Simulation summary

We ran DFT-r2SCAN on Ga5O7(OH) (P6_3mc) and found that its electrons per atom (filled shells, H 1s) is 0.3 and its band centre from the valence band top (filled shells, H 1s) is -6.81 eV. When C16H12O2S (P-1) is calculated with r2SCAN+rVV10, the electrons per atom (filled shells, C 2p) is 2.9, the band centre from the valence band top (filled shells, C 2p) is -4.62 eV, the electrons per atom (filled shells, H 1s) is 0.7, the band centre from the valence band top (filled shells, H 1s) is -5.75 eV, the electrons per atom (filled shells, O 2p) is 4.8 and the band centre from the valence band top (filled shells, O 2p) is -3.54 eV. We ran r2SCAN+rVV10 on SrScSb (P4/nmm) and found that its electrons per atom (filled shells, Sc 3d) is 2.0, its band centre from the Fermi level (filled shells, Sc 3d) is -1.64 eV, its electrons per atom (filled shells, Sb 5s) is 1.7, its band centre from the Fermi level (filled shells, Sb 5s) is -9.96 eV, its electrons per atom (filled shells, Sb 5p) is 4.5 and its band centre from the Fermi level (filled shells, Sb 5p) is -3.16 eV. When RbNaSeO3 (P-3m1) is calculated with DFT-r2SCAN, the electrons per atom (filled shells, Rb 4p) is 6.0, the band centre from the valence band top (filled shells, Rb 4p) is -8.93 eV, the electrons per atom (filled shells, Se 4p) is 2.2, the band centre from the valence band top (filled shells, Se 4p) is -4.47 eV, the electrons per atom (filled shells, O 2p) is 5.0 and the band centre from the valence band top (filled shells, O 2p) is -2.03 eV. We ran DFT-r2SCAN on Nb13V3 (Amm2) and found that its electrons per atom (filled shells, Nb 4d) is 4.3, its band centre from the Fermi level (filled shells, Nb 4d) is -1.74 eV, its electrons per atom (filled shells, V 3d) is 3.8 and its band centre from the Fermi level (filled shells, V 3d) is -1.37 eV. When MgCdGe2O6 (C2/c) is calculated with DFT-r2SCAN, the electrons per atom (filled shells, O 2p) is 5.1 and the band centre from the valence band top (filled shells, O 2p) is -2.68 eV. When CsKSeO3 (P-3m1) is calculated with DFT-r2SCAN, the electrons per atom (filled shells, O 2p) is 5.0 and the band centre from the valence band top (filled shells, O 2p) is -1.98 eV. We ran DFT-r2SCAN on Ca2LaPd (Cmcm) and found that its electrons per atom (filled shells, La 5d) is 2.5, its band centre from the Fermi level (filled shells, La 5d) is -1.32 eV, its electrons per atom (filled shells, La 4f) is 0.1, its band centre from the Fermi level (filled shells, La 4f) is -2.13 eV, its electrons per atom (filled shells, Pd 4d) is 9.4 and its band centre from the Fermi level (filled shells, Pd 4d) is -3.40 eV. We ran DFT-r2SCAN on HfTi2Ni2 (P4/mbm) and found that its electrons per atom (filled shells, Hf 5d) is 3.2, its band centre from the Fermi level (filled shells, Hf 5d) is -1.88 eV, its electrons per atom (filled shells, Ti 3d) is 2.9, its band centre from the Fermi level (filled shells, Ti 3d) is -1.85 eV, its electrons per atom (filled shells, Ni 3d) is 8.8 and its band centre from the Fermi level (filled shells, Ni 3d) is -2.43 eV. We ran DFT-r2SCAN on MnFe3Ir12 (P4/mmm) and found that its electrons per atom (filled shells, Mn 3d) is 5.6, its band centre from the Fermi level (filled shells, Mn 3d) is -2.88 eV, its electrons per atom (filled shells, Fe 3d) is 6.5, its band centre from the Fermi level (filled shells, Fe 3d) is -3.55 eV, its electrons per atom (filled shells, Ir 5d) is 7.9 and its band centre from the Fermi level (filled shells, Ir 5d) is -3.50 eV. When V2Ru (I4/mmm) is calculated with DFT-r2SCAN, the electrons per atom (filled shells, V 3d) is 3.9, the band centre from the Fermi level (filled shells, V 3d) is -2.28 eV, the electrons per atom (filled shells, Ru 4d) is 7.3 and the band centre from the Fermi level (filled shells, Ru 4d) is -3.52 eV. When Ca6Ni2In (Immm) is calculated with DFT-r2SCAN, the electrons per atom (filled shells, Ni 3d) is 9.1, the band centre from the Fermi level (filled shells, Ni 3d) is -1.53 eV, the electrons per atom (filled shells, In 5s) is 1.7, the band centre from the Fermi level (filled shells, In 5s) is -5.15 eV, the electrons per atom (filled shells, In 5p) is 3.7 and the band centre from the Fermi level (filled shells, In 5p) is -1.14 eV. When CaIr2Al5 (Immm) is calculated with DFT-r2SCAN, the electrons per atom (filled shells, Ir 5d) is 8.3, the band centre from the Fermi level (filled shells, Ir 5d) is -3.24 eV, the electrons per atom (filled shells, Al 3p) is 2.2 and the band centre from the Fermi level (filled shells, Al 3p) is -3.68 eV. We ran DFT-r2SCAN on Nb5Ru6In (P2/m) and found that its electrons per atom (filled shells, Nb 4d) is 4.0, its band centre from the Fermi level (filled shells, Nb 4d) is -3.31 eV, its electrons per atom (filled shells, Ru 4d) is 7.3, its band centre from the Fermi level (filled shells, Ru 4d) is -3.12 eV, its electrons per atom (filled shells, In 5s) is 1.0 and its band centre from the Fermi level (filled shells, In 5s) is -7.24 eV. We ran r2SCAN+rVV10 on C17H15NS (P2_1) and found that its electrons per atom (filled shells, S 3p) is 3.8 and its band centre from the valence band top (filled shells, S 3p) is -3.90 eV. We ran DFT-r2SCAN on SrAcAl3O7 (Cmm2) and found that its electrons per atom (filled shells, Al 3p) is 0.7, its band centre from the valence band top (filled shells, Al 3p) is -2.83 eV, its electrons per atom (filled shells, Ac 6d) is 1.0, its band centre from the valence band top (filled shells, Ac 6d) is -2.10 eV, its electrons per atom (filled shells, Ac 5f) is 0.4 and its band centre from the valence band top (filled shells, Ac 5f) is -1.73 eV. When Hf2Fe2Si2C (C2/m) is calculated with DFT-r2SCAN, the electrons per atom (filled shells, C 2p) is 3.2 and the band centre from the Fermi level (filled shells, C 2p) is -4.91 eV. We ran DFT-r2SCAN on Sc3Ni2Si2 (Pbcm) and found that its electrons per atom (filled shells, Sc 3d) is 1.9, its band centre from the Fermi level (filled shells, Sc 3d) is -1.96 eV, its electrons per atom (filled shells, Ni 3d) is 8.9, its band centre from the Fermi level (filled shells, Ni 3d) is -2.32 eV, its electrons per atom (filled shells, Si 3p) is 3.4 and its band centre from the Fermi level (filled shells, Si 3p) is -3.10 eV. We ran DFT-r2SCAN on K2BiMoO4(PO4) (Ibca) and found that its electrons per atom (filled shells, K 3p) is 6.0, its band centre from the valence band top (filled shells, K 3p) is -11.42 eV, its electrons per atom (filled shells, Bi 6s) is 1.9, its band centre from the valence band top (filled shells, Bi 6s) is -7.38 eV, its electrons per atom (filled shells, Bi 6p) is 1.2 and its band centre from the valence band top (filled shells, Bi 6p) is -4.13 eV. When TlUVO6 (C2) is calculated with DFT-r2SCAN, the electrons per atom (filled shells, Tl 6s) is 1.9, the band centre from the valence band top (filled shells, Tl 6s) is -2.20 eV, the electrons per atom (filled shells, Tl 6p) is 0.4, the band centre from the valence band top (filled shells, Tl 6p) is -2.81 eV, the electrons per atom (filled shells, U 6d) is 1.7 and the band centre from the valence band top (filled shells, U 6d) is -3.35 eV. We ran r2SCAN+rVV10 on C5H11IN2OS (P-1) and found that its electrons per atom (filled shells, C 2p) is 2.8, its band centre from the valence band top (filled shells, C 2p) is -5.48 eV, its electrons per atom (filled shells, H 1s) is 0.6, its band centre from the valence band top (filled shells, H 1s) is -6.14 eV, its electrons per atom (filled shells, O 2p) is 5.0 and its band centre from the valence band top (filled shells, O 2p) is -4.53 eV. When Ba2Pt3IrO12 (C2/m) is calculated with DFT-r2SCAN, the electrons per atom (filled shells, O 2p) is 4.9 and the band centre from the Fermi level (filled shells, O 2p) is -3.49 eV. When Mn2Au8Zn (C2/m) is calculated with DFT-r2SCAN, the electrons per atom (filled shells, Mn 3d) is 5.5, the band centre from the Fermi level (filled shells, Mn 3d) is -3.62 eV, the electrons per atom (filled shells, Au 5d) is 9.7, the band centre from the Fermi level (filled shells, Au 5d) is -4.74 eV, the electrons per atom (filled shells, Zn 3d) is 10 and the band centre from the Fermi level (filled shells, Zn 3d) is -7.74 eV. When Al2S3 (Fddd) is calculated with DFT-r2SCAN, the electrons per atom (filled shells, Al 3p) is 1.7, the electrons per atom (filled shells, S 3p) is 4.7 and the band centre from the valence band top (filled shells, S 3p) is -2.56 eV.